Simulation summary

When Si in the core of the Σ13 (431)[-111] STGB in FCC Cu (occupying Cu lattice sites, 3.07 solutes per nm²) is calculated with LAK + Landauer transport (remark: the same calculation in r2SCAN missed its lab check on pure metals' clean boundaries; may not be converged), the change in specific resistance relative to the clean grain boundary is 0.17 fΩ m², the RA is 0.317 fΩ m², the mean electron reflectance is 26.8 % and the Landauer conductance per unit cross-sectional area is 0.8444 ×10¹⁵ S/m².
We ran r2SCAN + Landauer transport on the bcc W Σ3(110) twist GB with Si solute (occupying W lattice sites, 4.69 solutes per nm²) (remark: this method missed its lab check on pure metals' clean boundaries; the functionals differ widely on the added resistance; may not be converged) and found that its change in specific resistance relative to the clean grain boundary is 0.1 fΩ m², its RA is 1.60 fΩ m², its mean electron reflectance is 56.3 % and its Landauer conductance per unit cross-sectional area is 0.3511 ×10¹⁵ S/m².
When the Co-decorated Σ3(112)/[1-10] STGB in fcc-Ir (occupying Ir lattice sites, 2.76 solutes per nm²) is calculated with PBEsol + Landauer transport (remark: the same calculation in r2SCAN missed its lab check on pure metals' clean boundaries; the functionals differ widely on the added resistance; what a magnetic solute adds depends strongly on the functional; the functionals differ on the solute's moment; may not be converged), the change in specific resistance relative to the clean grain boundary is 0.062 fΩ m², the RA is 0.624 fΩ m², the mean electron reflectance is 55.7 % and the Landauer conductance per unit cross-sectional area is 0.8922 ×10¹⁵ S/m².